beta-gallium oxide, hydrogen-carbon pair (H_i–C_O), charge +1, on the O site with 3 Ga at 1.84 to 1.94 Å, atom: Ga with 5 O at 1.95 to 2.23 Å and 1 C at 1.98 Å, 2.0 Å from the defect
functional: r2SCAN
ground-state Bader charge of Ga: 1.82 e
Bader charge difference Δq of Ga (defective minus pristine crystal): -0.18 e